Computed values

According to DFT-r2SCAN, Cd4TeS3 (P-43m) has a direction-averaged hole mass mh (harmonic mean) of 0.294 m_e.